When a Ga vacancy with added 3 H near the interface of SiO2 on the polar faces of GaN (interface 1 (SiO2 on Ga-polar GaN(0001)), 3.3 Å into the GaN) is calculated with r2SCAN (remark: one site in one model; a broken-symmetry spin state; not checked against measurements), the energy required to remove 3 H as free atoms, with the charge staying at +1 is 13.72 eV.

When a Si vacancy with added 3 H near the interface of nitrided SiO2 on 4H-SiC(11-20) (2.2 Å into the 4H-SiC from interface 1) is calculated with HISS (remark: one site in one model; the defect moves or rebonds away from this site; not checked against measurements), the binding energy (positive if bound) relative to 3 free H atoms (Fermi level at the VBM of 4H-SiC) is 9.78 eV.